DFT results

| crystal | system | method | Sn-C distance (breaking bond) [Å] | Sn-C Mayer bond order (breaking bond) | H-Cl distance (breaking bond) [Å] | H-Cl Mayer bond order (breaking bond) | Sn-Cl distance (forming bond) [Å] | Sn-Cl Mayer bond order (forming bond) |
|---|---|---|---|---|---|---|---|---|
| transition state for the gas-phase protolysis reaction Sn(CH3)3Cl + HCl → Sn(CH3)2Cl2 + CH4 | singlet path | ωB97X-D3(BJ) | 2.29 | 0.68 | 1.60 | 0.46 | 2.84 | 0.37 |